Computed values

| Formula | Space group | Functional | ΔE$_{f}$ [eV atom⁻¹] |
|---|---|---|---|
| monoclinic Nd(S$_{2}$O$_{7}$)(HSO$_{4}$) | P2$_{1}$/c | DFT (r2SCAN) | -1.81 |
| tetragonal Ca$_{2}$NiPd$_{3}$Sb$_{4}$ | P$\bar{4}$m2 | DFT (r2SCAN) | -0.67 |
| triclinic Mn$_{3}$PaO$_{6}$ | P1 | r2SCAN+U | -2.63 |
| orthorhombic Ag$_{2}$Au | Cmcm | DFT (r2SCAN) | -0.06 |
| monoclinic CaB$_{2}$S$_{4}$ | Cc | DFT (r2SCAN) | -1.01 |
| Na2CrHf2Te6 | C2/m | r2SCAN+rVV10 | -0.90 |
| cubic Cs$_{2}$InCmI$_{6}$ | Fm$\bar{3}$m | r2SCAN+rVV10 | -1.41 |
| orthorhombic iron(II) telluride | Cmme | r2SCAN+rVV10 | -0.10 |
| orthorhombic Sr$_{2}$InSi | Amm2 | DFT (r2SCAN) | -0.54 |
| La2MnRu2 | Immm | DFT (r2SCAN) | -0.19 |
| trigonal Cs$_{2}$La$_{2}$TeS$_{3}$ | P3m1 | r2SCAN+rVV10 | -2.07 |
| orthorhombic Fe$_{2}$CoSnC | Cmmm | DFT (r2SCAN) | 0.17 |
| tetragonal Nb$_{2}$Au | P4/nmm | DFT (r2SCAN) | -0.14 |
| K2PuNb3O12 | R-3m | DFT (r2SCAN) | -2.63 |
| CuMnO3F | C2/m | r2SCAN+U | -1.37 |
| LiCaWF8 | I-4 | r2SCAN+U | -3.27 |
| C24H12Br2F8N6O2 | P-1 | r2SCAN+rVV10 | -0.24 |
| Sc8Ru2In | Imm2 | DFT (r2SCAN) | -0.37 |
| orthorhombic VNi$_{2}$B$_{4}$ | Immm | DFT (r2SCAN) | -0.48 |
| trigonal Pr$_{2}$GeBr$_{2}$ | P$\bar{3}$m1 | r2SCAN+rVV10 | -1.68 |
| monoclinic CsAgBeF$_{4}$ | P2$_{1}$/m | DFT (r2SCAN) | -2.75 |
| tetragonal Ni$_{6}$InAs | P4/mmm | DFT (r2SCAN) | -0.10 |
| triclinic NiV$_{3}$(PO$_{4}$)$_{6}$ | P1 | r2SCAN+U | -2.24 |
| tetragonal CaLa$_{5}$S$_{8}$ | I$\bar{4}$ | DFT (r2SCAN) | -2.48 |